1. ScTi2In4 (I4/mmm, No. 139): r²SCAN+SOC m_orb(Ti) for M ∥ c -0.029 μB, orbital moment per Ti atom (M ∥ a) -0.028 μB
2. Ni2ZrSi (P63/mmc, No. 194): r²SCAN+SOC magnetocrystalline anisotropy coefficient -0.11 MJ/m³, magnetic anisotropy ΔE -0.019 meV per magnetic atom